Ge₃Se₇ (space group C2, No. 5) | r2SCAN+rVV10 | average volume per atom: 27.4 A^3/atom
NiGa₂Sb₃ (nickel gallium antimonide) (space group P2₁/m, No. 11) | r2SCAN+rVV10 | average volume per atom: 22.9 A^3/atom